crystal & system & method & remark & result \\
\hline
a-HfO$_{2}$ with chemisorbed Mo(NMe2)3 (OH: 6.7 nm⁻², bound through O, formed from Mo(NMe2)4 + O-H* with HNMe2 released) & reaction Mo(NMe2)3* + H2 → MoH(NMe2)2* + HNMe2, 1.19 nm² cell, gas at 10 Pa & transition-state theory on r2SCAN+rVV10 & not checked against measurements; one patch of a glass that a learned potential made; the precursor's own reaction is doubtful & log10 of the net rate per site in s⁻¹, ignoring competing reactions (150 °C) -4.8; log10 of the net rate per site in s⁻¹, ignoring competing reactions (250 °C) -3.4; log10 of the net rate per site in s⁻¹, ignoring competing reactions (350 °C) -2.4; log10 of the net rate per site in s⁻¹, ignoring competing reactions (450 °C) -1.7 \\
bare TiN(100) & MoCl5 adsorbed on a full inhibitor layer of imidazole (bound by imidazole → C3H3N2* + ½ H2; 3.9 per nm²), less one molecule per cell,, 1.78 nm² cell & r2SCAN+rVV10 & not checked against measurements; the inhibitors move aside, over an unknown barrier & molecular adsorption energy (negative if bound) -4.78 eV \\